SevenNet-l3i5 (machine-learned potential) predicts that ordered Al<sub>0.4</sub>In<sub>0.6</sub>P<sub>0.8</sub>Sb<sub>0.2</sub> [R3m, no. 160] has an elastic tensor component C<sub>44</sub> of 22.19 GPa, a polycrystalline Poisson's ratio ν (Hill average) of 0.292, an estimated Vickers hardness (empirical correlation) of 4.232 GPa, a longitudinal sound speed in the polycrystalline material of 4.803 km/s, a polycrystalline transverse sound velocity of 2.604 km/s and an elastic Debye temperature θ<sub>D</sub> of 292.5 K.
PET-OMAD-S (machine-learned potential) gives Ba<sub>2</sub>PI [R3m, no. 160] an elastic tensor component C<sub>44</sub> of 11.63 GPa, a polycrystalline Poisson's ratio ν (Hill average) of 0.290, a longitudinal sound speed in the polycrystalline material of 2.937 km/s, a polycrystalline transverse sound velocity of 1.598 km/s and an elastic Debye temperature θ<sub>D</sub> of 156.5 K.
DFT-PBEsol gives Sr2SF2 [I4/mmm] an elastic tensor component C<sub>44</sub> of 9.04 GPa, a frequency of the highest optical mode at Γ in the computed cell of 332.8 1/cm, a polycrystalline Poisson's ratio ν (Hill average) of 0.335, a longitudinal sound speed in the polycrystalline material of 4.487 km/s, a polycrystalline transverse sound velocity of 2.235 km/s and an elastic Debye temperature θ<sub>D</sub> of 280.0 K.
GFN1-xTB (tight binding) predicts that Pb<sub>3</sub>ZnSe<sub>2</sub>Te<sub>2</sub> [R-3m, no. 166] has an elastic tensor component C<sub>44</sub> of 18.99 GPa, a polycrystalline Poisson's ratio ν (Hill average) of 0.416, a longitudinal sound speed in the polycrystalline material of 3.280 km/s, a polycrystalline transverse sound velocity of 1.246 km/s and an elastic Debye temperature θ<sub>D</sub> of 140.3 K.
PET-OMat-S (machine-learned potential) gives Pt<sub>8</sub>Ag [I4/mmm, no. 139] an elastic tensor component C<sub>44</sub> of 74.72 GPa, a polycrystalline Poisson's ratio ν (Hill average) of 0.392, a longitudinal sound speed in the polycrystalline material of 3.875 km/s, a polycrystalline transverse sound velocity of 1.633 km/s and an elastic Debye temperature θ<sub>D</sub> of 219.3 K.
DFT-PBEsol predicts that CuIn<sub>2</sub> [Fm-3m, no. 225] has an elastic tensor component C<sub>44</sub> of 32.99 GPa, a polycrystalline Poisson's ratio ν (Hill average) of 0.303, a longitudinal sound speed in the polycrystalline material of 3.786 km/s, a polycrystalline transverse sound velocity of 2.014 km/s and an elastic Debye temperature θ<sub>D</sub> of 245.0 K.
DFT-HSE06 predicts that NiCuIn [F-43m, no. 216] has an elastic tensor component C<sub>44</sub> of 9.11 GPa, a polycrystalline Poisson's ratio ν (Hill average) of 0.446, a longitudinal sound speed in the polycrystalline material of 3.723 km/s, a polycrystalline transverse sound velocity of 1.165 km/s and an elastic Debye temperature θ<sub>D</sub> of 154.7 K.
PET-MAD-S 1.6 (machine-learned potential) predicts that InBiTe<sub>2</sub> [R3m, no. 160] has an elastic tensor component C<sub>44</sub> of 18.70 GPa, a polycrystalline Poisson's ratio ν (Hill average) of 0.291, a longitudinal sound speed in the polycrystalline material of 2.679 km/s, a polycrystalline transverse sound velocity of 1.454 km/s and an elastic Debye temperature θ<sub>D</sub> of 147.9 K.
MACE-MPA-0 (machine-learned potential) predicts that AlLa<sub>2</sub>Y [P4mm, no. 99] has an elastic tensor component C<sub>44</sub> of 30.04 GPa, a polycrystalline Poisson's ratio ν (Hill average) of 0.266, a longitudinal sound speed in the polycrystalline material of 3.576 km/s, a polycrystalline transverse sound velocity of 2.019 km/s and an elastic Debye temperature θ<sub>D</sub> of 213.7 K.
PET-OMAD-S (machine-learned potential) predicts that In<sub>2</sub>AlPSb<sub>2</sub> [I-4m2, no. 119] has an elastic tensor component C<sub>44</sub> of 32.34 GPa, a polycrystalline Poisson's ratio ν (Hill average) of 0.290, an estimated Vickers hardness (empirical correlation) of 3.723 GPa, a longitudinal sound speed in the polycrystalline material of 4.090 km/s, a polycrystalline transverse sound velocity of 2.223 km/s and an elastic Debye temperature θ<sub>D</sub> of 239.1 K.
SevenNet-l3i5 (machine-learned potential) predicts that MgLaSn [I4/mmm] has an elastic tensor component C<sub>44</sub> of 11.43 GPa, a polycrystalline Poisson's ratio ν (Hill average) of 0.339, a longitudinal sound speed in the polycrystalline material of 3.693 km/s, a polycrystalline transverse sound velocity of 1.825 km/s and an elastic Debye temperature θ<sub>D</sub> of 198.6 K.
SevenNet-0 (machine-learned potential) predicts that ZnBi<sub>2</sub>ZrO<sub>6</sub> [R3, no. 146] has an elastic tensor component C<sub>44</sub> of 19.92 GPa, a polycrystalline Poisson's ratio ν (Hill average) of 0.392, a longitudinal sound speed in the polycrystalline material of 3.542 km/s, a polycrystalline transverse sound velocity of 1.492 km/s and an elastic Debye temperature θ<sub>D</sub> of 207.3 K.
DFT-PBEsol gives Fr<sub>2</sub>ScInI<sub>6</sub> [Fm-3m, no. 225] an elastic tensor component C<sub>44</sub> of 2.77 GPa, a polycrystalline Poisson's ratio ν (Hill average) of 0.328, a longitudinal sound speed in the polycrystalline material of 2.151 km/s, a polycrystalline transverse sound velocity of 1.088 km/s and an elastic Debye temperature θ<sub>D</sub> of 102.0 K.
PET-OMAD-S+D3(BJ) (machine-learned potential) gives Hf2SnS2Se4 [P3m1] an elastic tensor component C<sub>44</sub> of 18.61 GPa and a polycrystalline Poisson's ratio ν (Hill average) of 0.229.
SevenNet-0 (machine-learned potential) gives BaRh3Al2 [P6/mmm] an elastic tensor component C<sub>44</sub> of 48.40 GPa, a polycrystalline Poisson's ratio ν (Hill average) of 0.345, a longitudinal sound speed in the polycrystalline material of 4.607 km/s, a polycrystalline transverse sound velocity of 2.244 km/s and an elastic Debye temperature θ<sub>D</sub> of 283.8 K.
PET-OMAD-S (machine-learned potential) predicts that InAlS<sub>3</sub> [R3c, no. 161] has an elastic tensor component C<sub>44</sub> of 35.34 GPa, a polycrystalline Poisson's ratio ν (Hill average) of 0.303, a longitudinal sound speed in the polycrystalline material of 5.797 km/s, a polycrystalline transverse sound velocity of 3.082 km/s and an elastic Debye temperature θ<sub>D</sub> of 382.5 K.